1. Co₂Ni₈Zn(100) surface [C2/m], 12.2 Å thick layer: HISS (remark: doubtful: it includes the strain energy of another functional's geometry) E_surf 0.5 J m⁻²
2. Ta₃Mo₄(10-11) surface [R-3m], 11.4 Å thick layer: EAM (force field) E_surf 2.8 J m⁻²
3. Mg₃Y₃Rh₂Zn(10-10) surface [P-62m], 6.4 Å thick layer: PET-OMAD-S (machine-learned potential) E_surf 1.2 J m⁻²
4. CsAcTe2 [R-3m], (11-20) surface, 4.8 Å film: PET-OMat-S (machine-learned potential) E_surf 0.3 J m⁻²
5. RhNi₄Cu₄(001) surface [I4/mmm], 5.3 Å thick layer: DFT (r2SCAN) (remark: doubtful: it includes the strain energy of another functional's geometry) E_surf 2.1 J m⁻²
6. Ba3IrO7 [P4/mbm], (100) surface, 11.6 Å film: DFT (r2SCAN) E_surf 0.4 J m⁻²
7. RhPdBi₄(101) surface [P4/mmm], 3.9 Å thick layer: hybrid DFT (HSE06) (remark: doubtful: it includes the strain energy of another functional's geometry) E_surf 0.5 J m⁻²
8. elpasolite Rb₂NaCrF₆(110) surface, 11.9 Å thick layer: DFT-LDA (remark: doubtful: it includes the strain energy of another functional's geometry) E_surf 0.6 J m⁻²
9. Mg₃MnO₄(100) surface [I4/mmm], 4.3 Å thick layer: hybrid DFT (HSE06) (remark: not the ground state) E_surf 0.8 J m⁻²
10. KCd₂F₅(100) surface [Immm], 7.0 Å thick layer: hybrid DFT (HSE06) E_surf 0.3 J m⁻²
11. CeSi2 [I41/amd], (110) surface, 7.1 Å film: hybrid DFT (HSE06) (remark: doubtful: it includes the strain energy of another functional's geometry) E_surf 1.0 J m⁻²
12. Hf₄CN(100) surface [I4₁md], 3.8 Å thick layer: DFT (PBEsol) E_surf 2.4 J m⁻²